DFT results

At the r2SCAN+rVV10 level, Na3Cl [P4/mmm] shows an ε2^inter(3 eV) of 0.91 and an ε2^inter(5 eV) of 0.11.
At the r2SCAN level, Ca3Y3Si4 [Amm2] shows an ε2^inter(3 eV) of 12 and an ε2^inter(5 eV) of 7.8.
According to r2SCAN, Ca2Ag3Zn4In [P-4m2] has an ε2^inter(3 eV) of 4.6 and an ε2^inter(5 eV) of 4.1.
At the r2SCAN level, LaZrIr2Zn [I-4m2] shows an ε2^inter(0.5 eV) of 70, an ε2^inter(0.75 eV) of 45, an ε2^inter(1 eV) of 37, an ε2^inter(1.25 eV) of 25, an ε2^inter(1.5 eV) of 17 and an ε2^inter(2 eV) of 25.